Calculated properties

Crystal	Symmetry	System	Functional	Remark	Result
monoclinic Ga5InP5As	Cm	neutral P antisite on the Ga site (site 2 of 5), 36-atom supercell, referenced to the pure elements	GGA-PBEsol	-	formation energy 2.1 eV
Al3In2GaSe6	Cm	-	PET-OMAD-S+D3(BJ) (machine-learned potential)	-	formation energy -0.5 eV/atom
orthorhombic Ti2CaO4	Cmcm	Sb substituting for Ca, site fraction 1/6	HSE06	doubtful: the cell isn't fully relaxed	substitution energy 7.2 eV
PbSn2HgTe4	P2/m	In substituting for Sn (site 2 of 2), 12.5% In	optPBE-vdW	-	density of states within about 0.4 eV of the Fermi level 0.375 states/eV per atom
rhombohedral GeP	R3m	2D sheet, layer count 4	r²SCAN+D3(BJ)	-	mean distance to the nearest neighbour 2.334 Å; height between the outermost atoms 27.68 Å; mean spacing of the layers 7.708 Å
B20 AlPd	-	Zn substituting for Pd, site fraction 1/16	LDA	-	density of states within about 0.4 eV of the Fermi level 0.171 states/eV per atom
Ti2Mo2S7Te	P3m1	Zr substituting for Ti (3-fold site), 1 in 8	r²SCAN	-	density of states within about 0.4 eV of the Fermi level 0.290 states/eV per atom; spin polarisation near the Fermi level 22.02 %; net spin moment of the cell 2.884 μB; largest spin moment on one atom 0.539 μB
fcc Au	-	As substitutional, site fraction 1/27	PET-OMat-S (machine-learned potential)	-	substitution energy 0.6 eV
orthorhombic Ga4CuAu3Sr2	C222	neutral N in an interstitial position, 30-atom supercell, referenced to the pure elements	HSE06	doubtful: it includes the strain energy of another functional's geometry	formation energy 0.9 eV
Y6In2O	Fm-3m	neutral O interstitial, 36-atom cell, from the pure elements	MACE-MPA-0 (machine-learned potential)	-	formation energy -6.7 eV
(11-20)-oriented rhombohedral Ru3Ti2Sb2 surface	R3m	t_film = 4.4 Å	HSEsol	-	ionization potential 4.5 eV
(100)-oriented orthorhombic ZnMg2S2Se surface	Cmc21	t_film = 11.9 Å	HISS	-	electron affinity 2.7 eV